DFT results

1. LaPtCu4 in F-43m: DFT-r2SCAN atomic volume 15.3 Å3/atom